Calculations on a Ga atom (bonded to 4 O; 3.93 Å from the defect) at an O vacancy (charge +2; the missing O was bonded to 1 In, 1 Ga and 1 Zn; nearest metals Zn at 2.4 Å, In at 2.5 Å, Ga at 2.7 Å, Zn at 3.0 Å and In at 3.2 Å) in underdense amorphous InGaZnO4 of density 5.53 g/cm³ with r2SCAN meta-GGA (remark: not checked against measurements; a learned potential made the glass; without the cell's charged background, about 0.2 eV higher per unit of positive charge; with the core hole its sign may differ) yield an initial-state Ga 1s binding-energy shift (relative to its element's mean in the defect-free film) of 0.56 eV and an initial-state Ga 1s binding-energy shift (relative to the same atom without the defect) of 0.42 eV.
Calculations on a Ga atom (neighbours O at 1.84, 1.89, 1.96, 2.00 and 2.03 Å; nearest metal Ga at 3.07 Å; 2.43 Å from the defect) at interstitial H (charge +1; as a hydroxyl; nearest metals Ga at 2.3 Å, Ga at 2.4 Å, Ga at 2.5 Å, Ga at 2.8 Å and Ga at 3.4 Å) in amorphous indium gallium oxide with an atomic In:Ga ratio of 1:5 with r2SCAN meta-GGA (remark: not checked against measurements; a learned potential made the glass; includes a lasting rearrangement of the glass; without the cell's charged background, about 0.2 eV higher per unit of positive charge; with the core hole its sign may differ) yield an initial-state Ga 1s binding-energy shift (relative to its element's mean in the defect-free film) of 0.13 eV and an initial-state Ga 1s binding-energy shift (relative to the same atom without the defect) of 0.11 eV.
Calculations on a Ga atom (bonded to 5 O; to 4 O without the defect; 2.37 Å from the defect) at interstitial H (charge +1; as a hydroxyl; nearest metals Ga at 2.4 Å, In at 2.4 Å, Ga at 2.6 Å, Ga at 2.6 Å and In at 2.8 Å) in amorphous indium gallium oxide with an atomic In:Ga ratio of 2:1 with r2SCAN meta-GGA (remark: not checked against measurements; a learned potential made the glass; includes a lasting rearrangement of the glass; without the cell's charged background, about 0.2 eV higher per unit of positive charge; with the core hole its sign may differ) yield an initial-state Ga 1s binding-energy shift (relative to its element's mean in the defect-free film) of 0.21 eV and an initial-state Ga 1s binding-energy shift (relative to the same atom without the defect) of -0.05 eV.
With r2SCAN meta-GGA, we obtain for a Ga atom (bonded to 4 O; 3.40 Å from the defect) at interstitial H (charge -1; as a hydroxyl; nearest metals Ga at 2.4 Å, Ga at 2.5 Å, Ga at 2.5 Å, Ga at 2.6 Å and Ga at 2.9 Å) in glassy Ga2O3 (remark: not checked against measurements; a learned potential made the glass; metals trap two of the electrons, and in HSE06 such forms are almost never as stable as charge +1; without the cell's charged background, about 0.2 eV higher per unit of positive charge; with the core hole its sign may differ) an initial-state Ga 1s binding-energy shift (relative to its element's mean in the defect-free film) of 0.25 eV and an initial-state Ga 1s binding-energy shift (relative to the same atom without the defect) of -0.01 eV.
Calculations on a Ga atom (bonded to 4 O; 2.38 Å from the defect) at interstitial H (charge +1; as a hydroxyl; nearest metals Zn at 2.2 Å, Zn at 2.4 Å, Ga at 2.4 Å, Zn at 2.5 Å and Zn at 2.5 Å) in amorphous InGaZnO_x (In/Ga/Zn molar ratio 1/3/2) with r2SCAN meta-GGA (remark: not checked against measurements; a learned potential made the glass; without the cell's charged background, about 0.2 eV higher per unit of positive charge; with the core hole its sign may differ) yield an initial-state Ga 1s binding-energy shift (relative to its element's mean in the defect-free film) of -0.07 eV and an initial-state Ga 1s binding-energy shift (relative to the same atom without the defect) of -0.10 eV.
With r2SCAN meta-GGA, we obtain for a Ga atom (bonded to 5 O; 2.16 Å from the defect) at an O vacancy holding one H (charge +1; as H on metal; the missing O was bonded to 1 In and 2 Ga; nearest metals Ga at 1.8 Å, Ga at 2.2 Å, In at 2.5 Å, Ga at 2.8 Å and In at 3.6 Å) in amorphous In-Ga oxide (In:Ga = 1:1) (remark: not checked against measurements; a learned potential made the glass; without the cell's charged background, about 0.2 eV higher per unit of positive charge; with the core hole its sign may differ) an initial-state Ga 1s binding-energy shift (relative to its element's mean in the defect-free film) of 0.38 eV and an initial-state Ga 1s binding-energy shift (relative to the same atom without the defect) of -0.02 eV.
Calculations on a Ga atom (bonded to 4 O; 3.90 Å from the defect) at interstitial H (charge -1; as a hydroxyl; nearest metals Zn at 2.4 Å, Zn at 2.5 Å, In at 2.7 Å, Zn at 2.8 Å and Zn at 3.3 Å) in amorphous InGaZnO_x (In/Ga/Zn molar ratio 1/1/2) with r2SCAN meta-GGA (remark: not checked against measurements; a learned potential made the glass; metals trap two of the electrons, and in HSE06 such forms are almost never as stable as charge +1; includes a lasting rearrangement of the glass; without the cell's charged background, about 0.2 eV higher per unit of positive charge; with the core hole its sign may differ) yield an initial-state Ga 1s binding-energy shift (relative to its element's mean in the defect-free film) of -0.03 eV and an initial-state Ga 1s binding-energy shift (relative to the same atom without the defect) of 0.09 eV.
With r2SCAN meta-GGA, we obtain for a Ga atom (bonded to 4 O; 3.96 Å from the defect) at an O vacancy holding one H (charge -1; as H on metal; the missing O was bonded to 1 Ga and 3 Zn; nearest metals Zn at 1.4 Å, Zn at 1.4 Å, Zn at 1.6 Å, Zn at 3.4 Å and Zn at 3.4 Å) in amorphous In-Ga-Zn oxide (In:Ga:Zn = 1:3:6) (remark: not checked against measurements; a learned potential made the glass; metals trap two of the electrons, and in HSE06 such forms are almost never as stable as charge +1; without the cell's charged background, about 0.2 eV higher per unit of positive charge; with the core hole its sign may differ) an initial-state Ga 1s binding-energy shift (relative to its element's mean in the defect-free film) of -0.04 eV and an initial-state Ga 1s binding-energy shift (relative to the same atom without the defect) of -0.03 eV.